Calculated properties

## low-cristobalite SiO2(101) (single-silanol coverage: 4.9 nm⁻²), band of the Si-O stretch of OH bonded to Si (mixed with the motion of the slab's own bonds; the higher in wavenumber of 2 such; one mode per cell) at the reacting site before the step O-Hf(C5H5)(NMe2)2* → O-HfH(C5H5)(NMe2)* + MeN=CH2 (earlier: HfCp(NMe2)3 binds at O-H and loses NMe2 as HNMe2), cell covering 1.6 square nanometres
PBEsol results
mean length of the stretching bonds: 1.612 Å

## β-Si3N4(0001) functionalized with NH2 at 6.0/nm² and NH at 6.0/nm², band of the N-H stretch of hydrogen-bonded NH2 bonded to two Si (the lower in wavenumber of 2 such; one mode per cell) at the reacting site before the step N-MoF5* + N2H4 → N-MoF4(NHNH2)* + HF (earlier: MoF6 binds at N-H and loses F as HF; one surface proton had also moved), cell covering 1.5 square nanometres
r²SCAN+rVV10 results
mean length of the stretching bonds: 1.049 Å
Cartesian force constant between the bond's two atoms (along the bond): 28.6 eV/Å²
hydrogen-bond length from H to N: 1.95 Å

## otherwise H-saturated Si(110) surface, band of the Si-H stretch of SiH bonded to Ge (one mode per cell) at the reacting site after the step SiH2Cl* → SiH* + HCl(g) (at two bonded surface atoms (Ge-SiH2Cl and Ge-H)), cell covering 1.3 square nanometres
rev-vdW-DF2 results
remark: the product may have lower forms
mean length of the stretching bonds: 1.539 Å

## clean alpha-Al2O3 (0001), band of the C-H stretch of CH3 bonded to N (the 3rd highest in wavenumber of 3 such; 2 modes per cell) at the reacting site after the step SiMe3(NMe2) → SiMe3* + NMe2*, cell covering 1.4 square nanometres
PBEsol results
remark: the product may have lower forms
mean length of the stretching bonds: 1.118 Å